Simulation summary

crystal; symmetry; functional; result
CuAl3; Pm-3m; EAM (force field); elastic Debye temperature 578.1 K
PbRuO3; Pm-3m; GGA-PBE; magnetic moment 0.4 μB/atom